{"formula": "2H-MoSe2 (space group P63/mmc) with V replacing 4.17% of the Mo atoms (6.7×10²⁰ cm⁻³)", "case": "layered crystal in bulk form, neutral dopant superlattice, r2SCAN+rVV10 cell parameters of the undoped host, SOC excluded", "xc": "TASK on r2SCAN+rVV10 geometries", "remark": "not checked against measurements", "energy of the conduction-band valley at fractional position 0.25 along the K→H line relative to the conduction-band minimum, undoped host [eV]": 0.032, "variation with doping of Ec − E_CBM for the valley at 0.25 of the way from K to H [eV]": -0.016, "E_VBM − Ev(K) in the undoped host [eV]": 0.330, "variation with doping of the valence-band valley depth at K below the VB maximum [eV]": -0.069}
{"formula": "2H-WSe2 (space group P63/mmc) with Cl replacing 2.08% of the Se atoms (6.7×10²⁰ cm⁻³)", "case": "layered crystal in bulk form, neutral dopant superlattice, r2SCAN+rVV10 cell parameters of the undoped host, SOC excluded", "xc": "HSE06 on r2SCAN+rVV10 geometries", "remark": "not checked against measurements", "energy of the conduction-band valley at fractional position 0.25 along the K→H line relative to the conduction-band minimum, undoped host [eV]": 0.256, "variation with doping of Ec − E_CBM for the valley at 0.25 of the way from K to H [eV]": 0.055, "E_VBM − Ev(K) in the undoped host [eV]": 0.190, "variation with doping of the valence-band valley depth at K below the VB maximum [eV]": -0.006}